formula	symmetry	system	theory	remark	result
PbSnHf2O6	P4/mmm, #123	-	revTPSS	doubtful	CBM effective mass 0.25 m0
LaYO3	C2/m	-3% biaxial strain in the (001) plane	PW91	-	CBM effective mass 1.37 m0
Cd2TeSe	Cm	-3% uniaxial strain along [010]	r2SCAN	-	unit-cell parameter a 16.73 Å; lattice parameter b 4.366 Å; unit-cell edge length c 7.860 Å; density ρ 5.652 g/cc; average nearest-neighbor distance ⟨d_NN⟩ 2.703 Å; shortest bond length from Cd to its first coordination sphere 2.662 Å
TaNbS5	Amm2, #38	-	PW91	-	density of states within about 0.2 eV of the Fermi energy 0.583 states/eV per atom